Calculated properties

| Crystal | Case | Theory | Remark | Result |
|---|---|---|---|---|
| amorphous 3:1:2 indium-gallium-zinc oxide | O atom (bonded to 2 In and 1 Ga; 2.91 Å from the defect) at an O vacancy holding one H (charge -1; as H on metal; the missing O was bonded to 4 In; nearest metals In at 1.9 Å, In at 2.0 Å, In at 2.3 Å, In at 2.3 Å and Ga at 3.5 Å) | r²SCAN | such values missed their lab check; a learned potential made the glass; metals trap two of the electrons, and in HSE06 such forms are almost never as stable as charge +1 | oxygen-17 quadrupolar coupling C_Q 5.36 MHz; η (EFG) 0.38 |
| amorphous In-Ga-O with In:Ga = 1:5 | O atom (bonded to 4 Ga; to 3 Ga without the defect; 2.48 Å from the defect) at an O vacancy (charge 0; the missing O was bonded to 3 Ga; nearest metals Ga at 1.4 Å, Ga at 1.5 Å, Ga at 2.3 Å, Ga at 2.7 Å and Ga at 3.4 Å) | HSE06 on r²SCAN geometries | such values missed their lab check; a learned potential made the glass; includes a lasting rearrangement of the glass | oxygen-17 quadrupolar coupling C_Q -3.91 MHz |
| a-InGaZnO4 (low density, 4.75 g/cc) | O atom (bonded to 3 In and 1 Ga at 1.87 to 2.42 Å), pristine, quenched model 1 | r²SCAN | such values missed their lab check; a learned potential made the glass | oxygen-17 quadrupolar coupling C_Q 4.94 MHz; η (EFG) 0.56 |
| In2O3 with an amorphous structure | O atom (bonded to 4 In at 2.18 to 2.31 Å) (the lower in coupling of 2 such), pristine, quenched model 4 | r²SCAN with semicore states | such values missed their lab check; a learned potential made the glass | oxygen-17 quadrupolar coupling C_Q -1.69 MHz |
| amorphous Ga-Zn-O with Ga:Zn = 1:1 | O atom (bonded to 2 Ga and 1 Zn; 3.96 Å from the defect) at an O vacancy (charge 0; the missing O was bonded to 3 Ga; nearest metals Ga at 1.5 Å, Ga at 1.7 Å, Ga at 2.7 Å, Zn at 3.1 Å and Zn at 3.2 Å) | r²SCAN | such values missed their lab check; a learned potential made the glass | oxygen-17 quadrupolar coupling C_Q 4.86 MHz; η (EFG) 0.83 |
| amorphous 1:3:2 indium-gallium-zinc oxide | O atom (bonded to 1 Ga and 2 Zn; 3.09 Å from the defect) at an O vacancy (charge 0; the missing O was bonded to 1 In, 1 Ga and 1 Zn; nearest metals Zn at 1.7 Å, In at 2.0 Å, Ga at 2.6 Å, Zn at 3.2 Å and Ga at 3.6 Å) | LAK on r²SCAN geometries | such values missed their lab check; a learned potential made the glass | oxygen-17 quadrupolar coupling C_Q 4.65 MHz |
| amorphous In-Ga-O with In:Ga = 2:1 | O atom (bonded to 2 In and 1 Ga; 3.28 Å from the defect) at an O vacancy (charge 0; the missing O was bonded to 1 In and 2 Ga; nearest metals In at 1.7 Å, Ga at 1.8 Å, Ga at 2.5 Å, Ga at 3.3 Å and In at 3.4 Å) | HSE06 on r²SCAN geometries | such values missed their lab check; a learned potential made the glass; includes a lasting rearrangement of the glass | oxygen-17 quadrupolar coupling C_Q 6.24 MHz |
| amorphous In-Zn oxide (In:Zn = 1:3) | O atom (bonded to 3 In and 1 Zn; 3.88 Å from the defect) at an O vacancy (charge 0; the missing O was bonded to 2 In and 2 Zn; nearest metals Zn at 1.5 Å, In at 1.9 Å, In at 2.4 Å, Zn at 2.6 Å and Zn at 3.0 Å) | LAK on r²SCAN geometries | such values missed their lab check; a learned potential made the glass; it may ionize in a larger cell; includes a lasting rearrangement of the glass | oxygen-17 quadrupolar coupling C_Q 1.76 MHz |